First-principles data

HfTaCAs (space group P63mc, No. 186); DFT (r2SCAN); ε1 at 633 nm -0.43; imaginary part of the dielectric function at 633 nm 19
CaPd6Bi4 (space group P-6m2, No. 187); DFT (r2SCAN); ε1 at 633 nm -5.4; imaginary part of the dielectric function at 633 nm 12
Sr6Rh2Ag (space group P-31m, No. 162); DFT (r2SCAN); ε1 at 633 nm -3.9; imaginary part of the dielectric function at 633 nm 10
Nb4InGeC2 (space group P-6m2); DFT (r2SCAN); ε1 at 633 nm 6.7; imaginary part of the dielectric function at 633 nm 18
La6AuAs5 (space group C2/m, No. 12); r2SCAN+rVV10; ε1 at 633 nm 9.8; imaginary part of the dielectric function at 633 nm 13
Hf2TiNi3 (space group Pmmn, No. 59); DFT (r2SCAN); ε1 at 633 nm 1.8; imaginary part of the dielectric function at 633 nm 20
La2Pt6GeB (space group I4mm, No. 107); DFT (r2SCAN); ε1 at 633 nm -4.9; imaginary part of the dielectric function at 633 nm 22
BaNi2Al (space group Pmmn, No. 59); DFT (r2SCAN); ε1 at 633 nm -1.4; imaginary part of the dielectric function at 633 nm 15
ScPd9Ga2 (space group P4/mmm, No. 123); DFT (r2SCAN); ε1 at 633 nm 4.2; imaginary part of the dielectric function at 633 nm 26
Ru2ZrSn (space group P4/mmm); DFT (r2SCAN); ε1 at 633 nm 17; imaginary part of the dielectric function at 633 nm 19
BaZnBi2 (space group P4/nmm, No. 129); r2SCAN+rVV10; ε1 at 633 nm 11; imaginary part of the dielectric function at 633 nm 8.6
BaAu6Zn12 (space group R-3m, No. 166); DFT (r2SCAN); ε1 at 633 nm -13; imaginary part of the dielectric function at 633 nm 24
ThV2Al20 (space group Fd-3m, No. 227); DFT (r2SCAN); ε1 at 633 nm -15; imaginary part of the dielectric function at 633 nm 25
Mg3Ti2TaN6 (space group C2/m, No. 12); DFT (r2SCAN); ε1 at 633 nm 7.5; imaginary part of the dielectric function at 633 nm 0.43
Pd6Au5Al (space group Immm); DFT (r2SCAN); ε1 at 633 nm -8.6; imaginary part of the dielectric function at 633 nm 18
LaPd5 (space group Cmmm, No. 65); DFT (r2SCAN); ε1 at 633 nm 1.5; imaginary part of the dielectric function at 633 nm 21
Ag5Au5Zn2 (space group C2/m, No. 12); DFT (r2SCAN); ε1 at 633 nm -18; imaginary part of the dielectric function at 633 nm 3.9
YMg4Cu (space group Pmma); DFT (r2SCAN); ε1 at 633 nm -17; imaginary part of the dielectric function at 633 nm 20
Fe2Ni2Ir (space group C2/m, No. 12); DFT (r2SCAN); ε1 at 633 nm -8.7; imaginary part of the dielectric function at 633 nm 31
SrMg3Pd2 (space group P6/mmm, No. 191); DFT (r2SCAN); ε1 at 633 nm -12; imaginary part of the dielectric function at 633 nm 5.3
Ba2La3Si7 (space group P-62m, No. 189); DFT (r2SCAN); ε1 at 633 nm 6.1; imaginary part of the dielectric function at 633 nm 20
LaY2Ni3In3 (space group Amm2, No. 38); DFT (r2SCAN); ε1 at 633 nm -0.37; imaginary part of the dielectric function at 633 nm 23
Nb4InB2S (space group P-6m2, No. 187); DFT (r2SCAN); ε1 at 633 nm 7.2; imaginary part of the dielectric function at 633 nm 19
Hf4Rh2In5 (space group P2/m); DFT (r2SCAN); ε1 at 633 nm -1.7; imaginary part of the dielectric function at 633 nm 23
Sc4Ru2In5 (space group P2/m, No. 10); DFT (r2SCAN); ε1 at 633 nm -4.3; imaginary part of the dielectric function at 633 nm 17
Li6Mg3Zn (space group P21/m, No. 11); DFT (r2SCAN); ε1 at 633 nm -12; imaginary part of the dielectric function at 633 nm 13
Sr3Au2Ge2 (space group C2/m); DFT (r2SCAN); ε1 at 633 nm 6.2; imaginary part of the dielectric function at 633 nm 12
CaRhSi4 (space group C2/m, No. 12); DFT (r2SCAN); ε1 at 633 nm 3.5; imaginary part of the dielectric function at 633 nm 24
Ca3Mg2In4 (space group C2/m, No. 12); DFT (r2SCAN); ε1 at 633 nm -9.0; imaginary part of the dielectric function at 633 nm 23
A15 Nb3In; DFT (r2SCAN); ε1 at 633 nm -6.0; imaginary part of the dielectric function at 633 nm 27
Dy2NiSn6 (space group Cmmm, No. 65); DFT (r2SCAN); ε1 at 633 nm -4.2; imaginary part of the dielectric function at 633 nm 24
GaZr4S8 (space group R-3m); r2SCAN+rVV10; ε1 at 633 nm 9.1; imaginary part of the dielectric function at 633 nm 3.6